Simulation summary

According to DFT (r2SCAN), B-site Zr in zinc-blende boron nitride has a Bader charge of the Zr atom (defect charge +1) of 2.26 e and a Bader charge of the Zr atom (defect charge 0) of 1.88 e.
At the hybrid DFT (HSE06) level, an interstitial F atom complexed with C-site F in 4H-silicon carbide (in its lowest form at each charge) (remark: not checked against measurements) shows a change in formation energy at a hydrostatic volume change of -1.5% (charge 0) of 260 meV, a change in formation energy at a hydrostatic volume change of +1.5% (charge 0) of -255 meV, a change in formation energy at -2% biaxial strain in the (001) plane (charge 0) of 528 meV, a change in formation energy at +2% biaxial strain in the (001) plane (charge 0) of -648 meV, a change in formation energy at -1% strain under uniaxial stress along [100] in the most favourable orientation (charge 0) of 94 meV and a change in formation energy at +1% strain under uniaxial stress along [100] in the most favourable orientation (charge 0) of -133 meV.
At the CCSD(T)//ωB97X-D3(BJ) level, the gas-phase dissociative electron attachment e⁻ + BH2(AsH3) → BH(AsH3)⁻ (rearranged) + H (remark: not checked against measurements; the neutral has a lower form) shows a thermochemical threshold energy at 0 K of 0.48 eV.
According to r2SCAN+rVV10, a bilayer of α-In2Se3-type In2S3 (fourfold side up) on α-In2Se3-type In2S3 (fourfold side down) sliding from AbBcA BaCcB to AbBcA CbAaC stacking (sites lettered from the bottom, anions in capitals) (remark: not checked against measurements) has a magnitude of the electrostatic potential step across a lone α-In2Se3-type In2S3 layer on this lattice of 1.64 V, a 2D elastic constant C11 of one layer of 87.1 N/m and a 2D elastic constant C12 of one layer of 32.7 N/m.
At the ωB97X-D3(BJ) level, the gas-phase reaction between VOCl₃ and atomic H yielding VOCl₂ and HCl by abstraction shows a Hirshfeld charge on the V in the first product of 0.57 e, a H-Cl distance (new bond in the second product) of 1.28 Å and a H-Cl Mayer bond order (new bond in the second product) of 0.99.
At the DFT (r2SCAN) level, an O atom (neighbours Ga at 1.81 Å (which has 4 O), Zn at 1.94 Å (4 O), Zn at 2.01 Å (3 O), Zn at 2.46 Å (5 O); 2.49 Å from the defect) at interstitial H (charge -1; as H on metal; nearest metals Zn at 1.7 Å, Zn at 1.8 Å, Ga at 3.0 Å, Ga at 3.0 Å and Zn at 3.2 Å) in InGaZnO₄ with an amorphous structure (remark: such values missed their lab check; a learned potential made the glass; usually not the lowest form at this charge; the sign means little, as η is near 1) shows a quadrupole coupling C_Q of ¹⁷O of 3.21 MHz and a field-gradient asymmetry η of 0.88.
According to a collision-limit estimate on r2SCAN-D4//PBE0-D3(BJ), the gas-phase reaction Ta(CF3)F4 → TaF4 + CF3 (remark: not checked against measurements) has a log10 of an upper bound on the high-pressure rate constant in s⁻¹ (200 °C) of -8.5, a log10 of an upper bound on the high-pressure rate constant in s⁻¹ (300 °C) of -3.7 and a log10 of an upper bound on the high-pressure rate constant in s⁻¹ (400 °C) of -0.4.
At the HSE06 on r2SCAN geometries level, a Zn atom (bonded to 5 O; 3.74 Å from the defect) at interstitial H (charge -1; as H on metal; nearest metals In at 1.9 Å, In at 1.9 Å, Ga at 2.7 Å, Zn at 3.0 Å and Zn at 3.0 Å) in amorphous In-Ga-Zn oxide (In:Ga:Zn = 3:1:1) (remark: such values missed their lab check; a learned potential made the glass; usually not the lowest form at this charge; includes a lasting rearrangement of the glass) shows a quadrupole coupling C_Q of ⁶⁷Zn of -21.6 MHz.